DFT results

Ag4CuAuV2Te8 [I-4m2] by BEEF-vdW → median energy of the optical transitions 2.652 eV
AlIn5Ga6O18 [P1] by r2SCAN → median energy of the optical transitions 9.431 eV, energy of mixing from InGaO3 and AlGaO3 in the P61 structure 10.04 meV/atom